- amorphous InGaZnO4 with a low mass density of 5.53 g cm⁻³, In atom (bonded to 5 O at 2.03 to 2.40 Å), quenched, defect-free, sample ID 1: LAK on r²SCAN geometries (remark: such values missed their lab check, which had only other elements; a learned potential made the glass; the sign means little, as η is near 1) quadrupole coupling C_Q of ¹¹⁵In 253 MHz